Calculations on the band of the rock of CH3 bonded to Si (the 3rd highest in wavenumber of 3 such; one mode per cell) at the reacting site before the step O-SiMe3* + ZnEt2 → O-ZnEt* + SiMe3Et (earlier: SiMe3(NMe2) binds at O-H and loses NMe2 as HNMe2) on α-cristobalite SiO2(101) with 4.9 single silanols per nm² (1.6 nm² cell) with r2SCAN+rVV10 (remark: not checked against measurements; less sure, as it couples to atoms that were held) yield a per-cell infrared absorption intensity for light polarized normal to the surface of 0.1 km/mol.